DFT results

At the B3LYP-D4/C-PCM with no outer waters level, [Zr(HPO4)(OH)3(H2O)2]⁻ in aqueous solution (distorted octahedral, singlet, ligand bound by 1 phosphoryl O, protonated at phosphoryl O; ligand, in any protonation state: phosphate) shows a bond length from Zr to the ligand's phosphoryl O of 2.110 Å, a shortest Zr–O(hydroxide) distance of 2.007 Å, a greatest zirconium–oxygen distance to coordinated OH⁻ of 2.019 Å, a min. Zr–water bond length of 2.338 Å and a greatest zirconium–oxygen bond length to an aqua ligand of 2.362 Å.